*MoOCl$_3$ → *MoCl$_3$ + *O over Mo(110) / r²SCAN+rVV10//rev-vdW-DF2 (remark: this method puts whole depositions too far uphill) / reaction energy (each species adsorbed separately) 0.18 eV
reaction of adsorbed TiBr$_4$ with adsorbed AlH$_2$ to give adsorbed AlH$_2$Br and adsorbed TiBr$_3$ on Al-terminated γ-TiAl(110) / rev-vdW-DF2 (remark: this method puts whole depositions too far uphill; a bond is so stretched that an adsorbate may be little more than its pieces) / reaction energy (each species adsorbed separately) -0.15 eV
CHNH* → CH* + NH* step on Si-terminated RhSi(011), MnP prototype, with b < a < c / optB88-vdW//rev-vdW-DF2 (remark: not checked against measurements) / reaction energy (each species adsorbed separately) 1.36 eV
the reaction CH3OH* → CH3* + OH* on Ir(111) / r²SCAN+rVV10//rev-vdW-DF2 (remark: not checked against measurements) / reaction energy (each species adsorbed separately) -0.10 eV
β-Si3N4(0001) with 6.0 OH and 6.0 NH per nm², reaction Ru(PhEt)(Et-chd) → RuC8H12(H)* + C8H10* (addition of the surface's N-H to its Et-chd ligand and its Ru, with what it took from the surface in brackets, in which further bonds part too; Ru(PhEt)(Et-chd) = (1-ethyl-1,4-cyclohexadiene)(ethylbenzene)ruthenium), 1.50 nm² cell / ωB97M-V//r²SCAN+rVV10 (remark: not checked against measurements; other bonds change too; the path runs on past a lower product; the slab has a lower form) / reaction energy (from the separated reactants to the adsorbed products) 0.77 eV
amorphous SiO$_2$ with a surface Si-CH$_3$ density of 4.1 nm⁻², etch step (*O)2Si(CH3)2 + HF(g) → (*O)2SiF(CH3) + CH4(g) (HF replacing CH3), reacting Si: initial d(Si-O) = 1.64, 1.65 Å, d(Si-C) = 1.84, 1.85 Å, 1.84 Å bond broken, 1.45 nm² supercell / HSE06-D3(BJ)//r²SCAN+rVV10 (remark: not checked against measurements; may include the release of crowding strain; one patch of a glass that a learned potential made; one site of one small amorphous model) / reaction energy (from the separated reactants to the separated products) -2.18 eV / reaction energy (from the separated reactants to the adsorbed products, before desorption) -2.26 eV / desorption energy of the gaseous product 0.09 eV
*SiClI$_2$ → *SiClI + *I on CoSi$_2$(111) (Si-terminated) / rev-vdW-DF2 (remark: not checked against measurements) / reaction energy (each species adsorbed separately) -0.40 eV
reaction iPr-dad* → CH3CH(CH3)NCHCNCH(CH3)CH3* + H* on Co/Si-terminated CoSi(100), iPr-dad: 1,4-diisopropyl-1,4-diazabutadiene / r²SCAN+rVV10//rev-vdW-DF2 (remark: not checked against measurements; the energy of spin polarization is rev-vdW-DF2's; the slab's lower magnetic state isn't used) / reaction energy (each species adsorbed separately) -0.30 eV